Simulation summary

WC (P-6m2), free-standing 0.83 nm diameter [10-10] nanowire, 26 atoms per repeat, as W13C13 / RPBE on rescaled r2SCAN geometries / largest atomic magnetic moment: 0.10 μB / lowest atomic magnetic moment (negative if opposed to the largest): -0.01 μB / net sum of the atomic magnetic moments (per 26-atom cell): 0.31 μB
Co (P63/mmc), free-standing 0.86 nm diameter [10-10] nanowire, 24 atoms per repeat / RPBE on rescaled PBEsol geometries (remark: a lower magnetic state may have been missed) / largest atomic magnetic moment: 1.93 μB / lowest atomic magnetic moment (negative if opposed to the largest): 1.71 μB / net sum of the atomic magnetic moments (per 24-atom cell): 43.30 μB
TiN (Fm-3m, cubic), freestanding 0.75-nm-diameter nanowire oriented along the [110] direction, 14-atom Ti7N7 repeat unit / r2SCAN (remark: magnetic here, unlike the bulk, perhaps spuriously) / largest atomic magnetic moment: 0.65 μB / lowest atomic magnetic moment (negative if opposed to the largest): -0.04 μB / net sum of the atomic magnetic moments (per 14-atom cell): 1.61 μB
InP (F-43m, cubic), (110) cleavage with H occupying interstitial sites on the fracture plane, 4.05 H/nm² (1 per primitive 2D cell) in the cleavage plane, charge-neutral cell, interlayer spacing of 2.09 Å at the cut, both faces terminated by In and P / r2SCAN / largest atomic magnetic moment (at a rigid opening of 2.2 Å): 0.24 μB / largest atomic magnetic moment (rigidly separated, far apart): 0.24 μB